Simulation summary

MgTa₄Rh₅ (P4/mmm) was studied in r2SCAN, where its E_f equals -0.51 eV per atom.
γ-trilithium vanadate was studied in r2SCAN, where its E_f equals -2.55 eV per atom.
Au4Bi3Sb (Pm-3m) was studied in r2SCAN+rVV10, where its E_f equals 0.03 eV per atom.
Within r2SCAN, FeRh₂Se₄ (C2/m) is found to have an E_f of -0.44 eV per atom.
Within r2SCAN+rVV10, Rb₃VO₃S (R3c) is found to have an E_f of -2.17 eV per atom.
BaPdF₅ (C2/c) was studied in r2SCAN, where its E_f equals -2.69 eV per atom.
VNi₅ (Cmmm) was studied in r2SCAN, where its E_f equals -0.13 eV per atom.
Within r2SCAN, CsAg2Hg2F7 (I4/mmm) is found to have an E_f of -1.66 eV per atom.
Within r2SCAN, NaBe₂In₃F₈ (P-3m1) is found to have an E_f of -2.68 eV per atom.
Within r2SCAN+rVV10, RuW₂Te₄ (P1) is found to have an E_f of -0.17 eV per atom.
Within r2SCAN, Sr₂Ru₅B₄ (Fmmm) is found to have an E_f of -0.27 eV per atom.
lintisite (Na₃LiTi₂Si₄O₁₄·2H₂O) was studied in r2SCAN, where its E_f equals -2.55 eV per atom.
Within r2SCAN, Eu₂YbTaO₆ (C2/m) is found to have an E_f of -3.39 eV per atom.
La₃Pd₂ZnIn₃ (P-62m) was studied in r2SCAN, where its E_f equals -0.79 eV per atom.
CeRh₆Ge₄ (P-6m2) was studied in r2SCAN, where its E_f equals -0.78 eV per atom.
MnPtCuGa (F-43m) was studied in r2SCAN, where its E_f equals -0.41 eV per atom.
Within r2SCAN, Sc₃CoCu₂ (Cmmm) is found to have an E_f of -0.28 eV per atom.
Within r2SCAN+U+rVV10, TlNiFe₂Cl₈ (Cm) is found to have an E_f of -1.05 eV per atom.
Within r2SCAN+rVV10, TlLaSiSe₄ (P2₁/m) is found to have an E_f of -1.23 eV per atom.
Fe3(H2)4(PO4)2 (P-1) was studied in r2SCAN+rVV10, where its E_f equals -1.21 eV per atom.
Ti3Fe8Sn (R3m) was studied in r2SCAN, where its E_f equals -0.17 eV per atom.
Y₆RuSb₂ (P-62m) was studied in r2SCAN+rVV10, where its E_f equals -0.78 eV per atom.
Within r2SCAN, MnPd₂Cu₅ (Pbam) is found to have an E_f of -0.17 eV per atom.
BaPa(PO₄)₂ (C2/c) was studied in r2SCAN, where its E_f equals -3.11 eV per atom.